First-principles data

| Crystal | Case | Functional | Remark | Result |
|---|---|---|---|---|
| amorphous gallium zinc oxide with an atomic Ga:Zn ratio of 2:1 | O atom (neighbours Ga at 1.90 Å (which has 4 O), Ga at 1.91 Å (3 O), Ga at 1.94 Å (4 O); 2.68 Å from the defect) at an O vacancy holding one H (charge 0; as H on metal; the missing O was bonded to 2 Ga and 1 Zn; nearest metals Zn at 1.9 Å, Ga at 2.0 Å, Ga at 2.5 Å, Ga at 2.7 Å and Ga at 3.2 Å) | LAK on r2SCAN geometries | a learned potential made the glass; this form is never the stable one in HSE06 | N$_{s}$↑ − N$_{s}$↓ in the atom's PAW sphere 0.008 electrons; p contribution to the atom's net spin in its projector augmented-wave (PAW) sphere 0.072 electrons |
| amorphous gallium zinc oxide with an atomic Ga:Zn ratio of 1:2 | Ga atom (neighbours O at 1.86, 1.86, 1.87 and 1.89 Å; nearest metal Zn at 3.01 Å; 2.33 Å from the defect) at an O vacancy (charge +1; the missing O was bonded to 2 Ga and 1 Zn; nearest metals Zn at 1.8 Å, Ga at 1.9 Å, Ga at 2.3 Å, Zn at 2.8 Å and Ga at 3.4 Å) | LAK on r2SCAN geometries | a learned potential made the glass; it may ionize in a larger cell; this form is never the stable one in HSE06 | N$_{s}$↑ − N$_{s}$↓ in the atom's PAW sphere 0.003 electrons; p contribution to the atom's net spin in its projector augmented-wave (PAW) sphere -0.001 electrons; d spin density integrated over the atom's PAW sphere 0.001 electrons |
| Ga$_{2}$O$_{3}$ (amorphous) | O atom (neighbours Ga at 1.84 Å (which has 4 O), Ga at 1.85 Å (4 O), Ga at 2.09 Å (4 O); 2.84 Å from the defect) at an O vacancy holding one H (charge 0; as H on metal; the missing O was bonded to 3 Ga; nearest metals Ga at 1.8 Å, Ga at 1.8 Å, Ga at 2.5 Å, Ga at 3.1 Å and Ga at 3.4 Å) | r²SCAN | a learned potential made the glass; this form is never the stable one in HSE06 | N$_{s}$↑ − N$_{s}$↓ in the atom's PAW sphere 0.010 electrons; p contribution to the atom's net spin in its projector augmented-wave (PAW) sphere 0.053 electrons |
| amorphous In-Ga-Zn oxide (In:Ga:Zn = 1:3:6) | O atom (neighbours Zn at 1.94 Å (which has 4 O), Zn at 2.00 Å (4 O), Zn at 2.02 Å (4 O), Zn at 2.15 Å (5 O); 2.38 Å from the defect) with the most spin in its sphere at interstitial H (charge 0; as H on metal; nearest metals Zn at 1.7 Å, Zn at 1.7 Å, Zn at 2.6 Å, Zn at 3.3 Å and Ga at 3.4 Å) | HSE06 on r2SCAN geometries | a learned potential made the glass; the structure isn't a minimum in HSE06; this form is never the stable one in HSE06 | N$_{s}$↑ − N$_{s}$↓ in the atom's PAW sphere 0.007 electrons; p contribution to the atom's net spin in its projector augmented-wave (PAW) sphere 0.346 electrons |
| amorphous InGaZnO_x (In/Ga/Zn molar ratio 4/2/3) | Zn atom (neighbours O at 1.90, 1.97, 2.04 and 2.15 Å; H at 1.72 Å; nearest metal Zn at 2.76 Å; 1.72 Å from the defect) at interstitial H (charge 0; as H on metal; nearest metals Zn at 1.7 Å, In at 2.4 Å, Zn at 3.0 Å, In at 3.2 Å and Zn at 3.2 Å) | HSE06 on r2SCAN geometries | a learned potential made the glass; the structure isn't a minimum in HSE06; this form is never the stable one in HSE06 | N$_{s}$↑ − N$_{s}$↓ in the atom's PAW sphere -0.017 electrons; p contribution to the atom's net spin in its projector augmented-wave (PAW) sphere 0.002 electrons; d spin density integrated over the atom's PAW sphere 0.088 electrons |
| amorphous In-Ga oxide (In:Ga = 1:1) | O atom (neighbours Ga at 1.87 Å (which has 5 O), In at 2.09 Å (6 O), In at 2.19 Å (4 O), In at 2.40 Å (6 O); 3.58 Å from the defect) at an O vacancy (charge +1; the missing O was bonded to 2 In and 1 Ga; nearest metals In at 2.0 Å, Ga at 3.1 Å, In at 3.1 Å, Ga at 3.2 Å and Ga at 3.2 Å) | r²SCAN | a learned potential made the glass; this form is never the stable one in HSE06 | N$_{s}$↑ − N$_{s}$↓ in the atom's PAW sphere 0.008 electrons; p contribution to the atom's net spin in its projector augmented-wave (PAW) sphere 0.060 electrons |
| amorphous InGaZnO_x (In/Ga/Zn molar ratio 1/4/1) | In atom (neighbours O at 2.08, 2.11, 2.14, 2.15 and 2.23 Å; nearest metal Ga at 3.08 Å; 2.6 Å from the defect) at an O vacancy (charge +1; the missing O was bonded to 3 In and 1 Ga; nearest metals Ga at 1.9 Å, In at 2.3 Å, In at 2.6 Å, In at 2.6 Å and Ga at 3.2 Å) | HSE06 on r2SCAN geometries | a learned potential made the glass; this form is never the stable one in HSE06 | N$_{s}$↑ − N$_{s}$↓ in the atom's PAW sphere 0.007 electrons; p contribution to the atom's net spin in its projector augmented-wave (PAW) sphere 0.000 electrons; d spin density integrated over the atom's PAW sphere 0.000 electrons |
| amorphous InGaZnO$_{4}$ with a low mass density of 5.53 g cm⁻³ | In atom (neighbours O at 2.05, 2.09, 2.10, 2.20 and 2.23 Å; nearest metal Ga at 3.07 Å; 3.52 Å from the defect) at interstitial H (charge 0; as H on metal; nearest metals Zn at 1.7 Å, Zn at 1.7 Å, Ga at 3.0 Å, Zn at 3.3 Å and In at 3.4 Å) | LAK on r2SCAN geometries | a learned potential made the glass; the structure isn't a minimum in HSE06; this form is never the stable one in HSE06 | N$_{s}$↑ − N$_{s}$↓ in the atom's PAW sphere -0.001 electrons; p contribution to the atom's net spin in its projector augmented-wave (PAW) sphere -0.001 electrons; d spin density integrated over the atom's PAW sphere 0.000 electrons |
| amorphous In-Ga-Zn oxide (In:Ga:Zn = 2:3:1) | O atom (neighbours Ga at 1.87 Å (which has 3 O), Ga at 1.87 Å (4 O), Ga at 1.96 Å (4 O); 3.08 Å from the defect) at an O vacancy (charge +1; the missing O was bonded to 2 In and 2 Ga; nearest metals Ga at 1.8 Å, Ga at 2.1 Å, In at 2.2 Å, In at 2.5 Å and Zn at 3.3 Å) | r²SCAN | a learned potential made the glass; this form is never the stable one in HSE06 | N$_{s}$↑ − N$_{s}$↓ in the atom's PAW sphere 0.006 electrons; p contribution to the atom's net spin in its projector augmented-wave (PAW) sphere 0.034 electrons |
| amorphous gallium zinc oxide with an atomic Ga:Zn ratio of 1:5 | O atom (neighbours Zn at 1.94 Å (which has 4 O), Zn at 1.97 Å (3 O), Zn at 2.04 Å (4 O), Zn at 2.06 Å (4 O); 3.19 Å from the defect) at an O vacancy holding one H (charge 0; as H on metal; the missing O was bonded to 4 Zn; nearest metals Zn at 1.9 Å, Zn at 1.9 Å, Zn at 1.9 Å, Zn at 2.7 Å and Zn at 2.9 Å) | HSE06 on r2SCAN geometries | a learned potential made the glass; it may ionize in a larger cell; this form is never the stable one in HSE06 | N$_{s}$↑ − N$_{s}$↓ in the atom's PAW sphere 0.005 electrons; p contribution to the atom's net spin in its projector augmented-wave (PAW) sphere 0.038 electrons |
| amorphous Ga-Zn oxide (Ga:Zn = 1:1) | Zn atom (neighbours O at 1.94, 1.95, 1.98 and 2.11 Å; H at 1.90 Å; nearest metal Zn at 2.69 Å; 1.9 Å from the defect) at interstitial H (charge 0; as H on metal; nearest metals Zn at 1.7 Å, Zn at 1.9 Å, Ga at 3.1 Å, Zn at 3.4 Å and Ga at 3.6 Å) | HSE06 on r2SCAN geometries | a learned potential made the glass; the structure isn't a minimum in HSE06; this form is never the stable one in HSE06 | N$_{s}$↑ − N$_{s}$↓ in the atom's PAW sphere -0.011 electrons; p contribution to the atom's net spin in its projector augmented-wave (PAW) sphere -0.010 electrons; d spin density integrated over the atom's PAW sphere 0.049 electrons |
| amorphous gallium zinc oxide with an atomic Ga:Zn ratio of 5:1 | O atom (neighbours Ga at 1.80 Å (which has 3 O), Ga at 2.04 Å (5 O), Ga at 2.09 Å (5 O); 2.95 Å from the defect) at an O vacancy (charge +1; the missing O was bonded to 3 Ga and 1 Zn; nearest metals Ga at 1.6 Å, Ga at 1.9 Å, Zn at 2.6 Å, Ga at 2.8 Å and Ga at 3.6 Å) | r²SCAN | a learned potential made the glass; this form is never the stable one in HSE06 | N$_{s}$↑ − N$_{s}$↓ in the atom's PAW sphere 0.004 electrons; p contribution to the atom's net spin in its projector augmented-wave (PAW) sphere 0.112 electrons |
| amorphous InGaZnO_x (In/Ga/Zn molar ratio 1/1/2) | O atom (neighbours Zn at 1.90 Å (which has 3 O), Zn at 2.01 Å (4 O), Zn at 2.05 Å (4 O), In at 2.26 Å (5 O); 2.4 Å from the defect) at an O vacancy (charge +1; the missing O was bonded to 1 In, 1 Ga and 2 Zn; nearest metals Zn at 1.8 Å, Zn at 2.1 Å, In at 2.1 Å, Ga at 2.4 Å and Zn at 3.5 Å) | r²SCAN | a learned potential made the glass; it may ionize in a larger cell; this form is never the stable one in HSE06 | N$_{s}$↑ − N$_{s}$↓ in the atom's PAW sphere 0.008 electrons; p contribution to the atom's net spin in its projector augmented-wave (PAW) sphere 0.068 electrons |
| amorphous InGaZnO_x (In/Ga/Zn molar ratio 2/1/3) | Zn atom (neighbours O at 1.91, 1.98, 2.02 and 2.09 Å; H at 1.83 Å; nearest metal Zn at 2.87 Å; 1.83 Å from the defect) at interstitial H (charge 0; as H on metal; nearest metals Zn at 1.8 Å, Zn at 1.9 Å, Zn at 2.6 Å, Ga at 2.6 Å and Zn at 3.0 Å) | HSE06 on r2SCAN geometries | a learned potential made the glass; the structure isn't a minimum in HSE06; this form is never the stable one in HSE06 | N$_{s}$↑ − N$_{s}$↓ in the atom's PAW sphere -0.004 electrons; p contribution to the atom's net spin in its projector augmented-wave (PAW) sphere 0.006 electrons; d spin density integrated over the atom's PAW sphere 0.042 electrons |
| amorphous In-Ga oxide (In:Ga = 1:5) | Ga atom (neighbours O at 1.82, 1.84, 1.86 and 1.91 Å; nearest metal Ga at 3.05 Å; 3.73 Å from the defect) at an O vacancy (charge +1; the missing O was bonded to 1 In and 2 Ga; nearest metals Ga at 1.6 Å, Ga at 1.7 Å, In at 2.6 Å, Ga at 3.3 Å and In at 3.7 Å) | LAK on r2SCAN geometries | a learned potential made the glass; this form is never the stable one in HSE06 | N$_{s}$↑ − N$_{s}$↓ in the atom's PAW sphere 0.004 electrons; p contribution to the atom's net spin in its projector augmented-wave (PAW) sphere 0.005 electrons; d spin density integrated over the atom's PAW sphere 0.001 electrons |
| amorphous InGaZnO_x (In/Ga/Zn molar ratio 4/1/1) | O atom (neighbours In at 2.07 Å (which has 6 O), In at 2.16 Å (4 O), In at 2.28 Å (6 O), In at 2.51 Å (6 O); 3.25 Å from the defect) at an O vacancy (charge +1; the missing O was bonded to 2 In and 1 Ga; nearest metals In at 1.9 Å, In at 2.0 Å, Ga at 2.8 Å, In at 3.2 Å and In at 4.0 Å) | HSE06 on r2SCAN geometries | a learned potential made the glass; it may ionize in a larger cell; this form is never the stable one in HSE06 | N$_{s}$↑ − N$_{s}$↓ in the atom's PAW sphere 0.004 electrons; p contribution to the atom's net spin in its projector augmented-wave (PAW) sphere 0.038 electrons |